Simulation summary

H-terminated Si(001)-(2×1) with rebonded SB steps, reaction Si2H6(g) + H* → Si2H5* + H2(g) (exchange with a surface group; the molecule's Si atom gives one of its own H atoms to the leaving group, and takes the surface's) at a surface Si atom that is rebonded to a step, 4.73 nm² supercell; r²SCAN+rVV10; zero-point correction to Ea from the adsorbed state: -0.11 eV; zero-point vibrational energy (ZPVE) correction to the TS energy, relative to the separated reactants: -0.08 eV; zero-point energy correction to the adsorption energy before reaction: 0.03 eV; zero-point vibrational energy (ZPVE) correction to the reaction energy between separated reactants and separated products: -0.11 eV
hydroxylated α-cristobalite SiO2(101) (4.9 OH/nm², single silanols), etch step (*O)3SiF + H2O(g) + H2O(g) → (*O)2SiF(OH) + *OH + H2O(g) (H2O breaking the Si-O back bond, with a second H2O as the proton's relay), cell area 1.63 nm²; r²SCAN+rVV10; ZPE(TS) − ZPE(adsorbed reactant): -0.04 eV; zero-point vibrational energy (ZPVE) contribution to the transition state energy relative to isolated reactants: 0.15 eV; ZPE correction to the coadsorption energy of both molecules before reaction: 0.19 eV; zero-point contribution to ΔE_rxn from separated reactants to separated products: 0.11 eV